Calculated properties

Rb2AgRhCl6, (10-10) thin film, about 12 Å thick (on the ordered crystal's own axes) by HISS => calculated smallest direct gap 3.767 eV
Hf2CoNi6 in C2/m, No. 12 by DFT-r2SCAN => density of states within about 0.2 eV of the Fermi energy 0.803 states/eV per atom, electron spin polarization in an energy window around EF -28.56 %, maximum atom-resolved spin moment 1.452 μB
ScIrO4(0 1 0) surface in P21/c, No. 14, 7.6 Å film by DFT-PBEsol => density of states within about 0.2 eV of the Fermi energy 0.520 states/eV per atom
TiTa5Al2C4 in P3m1, No. 156, Ge at the Al position (Ge_Al) (next to 6 Al and 6 Ta), 1 in 8 by HSE12 => density of states within about 0.4 eV of the Fermi energy 0.190 states/eV per atom
PtAg5 in P-62m, (10-10) surface, 12.8 Å film by DFT-PBEsol => density of states within about 0.2 eV of the Fermi energy 0.300 states/eV per atom
Ti4IrCu in P4/mmm, No. 123 by DFT-PBEsol => volume per atom 15.0 Å3/atom
IrPt2Ni3Al6 in P4mm, No. 99 by DFT-r2SCAN => a-axis lattice constant 2.909 Å, unit cell dimension c 18.35 Å
Al2SiS(1 1 0) surface in I-42d, No. 122, 15.7 Å film by DFT-r2SCAN => E_surf 0.84 J/m²
Sr2Ru3O8 in C2/m, No. 12 by HSE03 => maximum atom-resolved spin moment 1.388 μB
BaTa2O6 in P4/mmm, No. 123, neutral O vacancy defect (Vac_O) (2-fold site), 36-atom cell by optB88-vdW (remark: doubtful: the moment doesn't fit the electron count, so bands are partly filled on this k-mesh) => net spin magnetization integrated over the cell 1.271 μB, maximum atom-resolved spin moment 0.179 μB
Ca5Ga2Al in Fmmm, neutral He interstitial, 32-atom cell, from the pure elements by DFT-r2SCAN => formation enthalpy 0.53 eV
PbSnSe2 in P2/m, No. 10, P at the Se position (P_Se) (site 4 of 4), 1 in 16 by MS0 (remark: doubtful: it includes the strain energy of another functional's geometry) => substitution energy E_sub 1.03 eV